| crystal | symmetry | case | method | remark | result |
|---|---|---|---|---|---|
| Y2GeSi2 | Immm | - | PET-MAD-S 1.6 (machine-learned potential) | - | ΔE_f -0.75 eV/atom |
| WMoN | P4/nmm | on the lattice of VMoN | WC | - | density of states N(E) averaged over approximately E_F ± 0.2 eV 0.468 states/eV per atom |
| PtIrNi2Si2 | P3m1 | - | DFT (r2SCAN) | - | density of states N(E) averaged over approximately E_F ± 0.2 eV 0.324 states/eV per atom; ħω_p (directional average) 4.427 eV; ab-plane unscreened plasma frequency 4.538 eV; Drude plasma energy ħω_p along the c axis 4.196 eV; directionally averaged resistivity–mean free path product 15.62 10⁻¹⁶ Ω m²; bulk resistivity × MFP, basal plane 15.61 10⁻¹⁶ Ω m² |
| TaWMo3 | I4mm | - | optB88-vdW | - | density of states N(E) averaged over approximately E_F ± 0.2 eV 0.411 states/eV per atom |
| MgHfNiPd | Cmm2 | - | SevenNet-l3i5 (machine-learned potential) | - | polycrystalline shear wave velocity 1.795 km s⁻¹; elastic-constant Debye temperature T_D 233.1 K |
| Ti2VC3 | Immm | - | DFT (PBEsol) | - | density of states N(E) averaged over approximately E_F ± 0.2 eV 0.331 states/eV per atom; modulus of rigidity (Hill average) 210.1 GPa; E_VRH 506.8 GPa; ħω_p (directional average) 4.615 eV; directionally averaged resistivity–mean free path product 11.49 10⁻¹⁶ Ω m²; Poisson's ratio ν_H in the Hill approximation 0.206 |
| Cd2Hg2ZnSe5 | Cm | -0.75% biaxial strain in the (001) plane | hybrid DFT (HSE06) | - | calculated band gap 0.83 eV |
| Ge3Si3C2 | Pmm2 | at 6 GPa | DFT (r2SCAN) | - | average volume per atom 15.1 Å3/atom |
| TaAu3 | I4/mmm | - | hybrid DFT (HSE06) | doubtful: it includes the strain energy of another functional's geometry | ΔE_f 0.04 eV/atom |
| Sn2Ge3S2Se3 | R3m | at 2 GPa | DFT (r2SCAN) | - | frequency of the lowest Γ-point optical mode (negative values denote imaginary frequencies) 37.69 1/cm |
| MgZn4S3Se2 | R3m | +3.6% uniaxial strain along [1-100] | DFT (PBEsol) | - | calculated minimum direct energy gap 1.341 eV |
| LiMgP | R-3m | - | PET-OMAD-S (machine-learned potential) | without LO-TO splitting | maximum zone-center phonon frequency (no LO-TO splitting) 365 1/cm |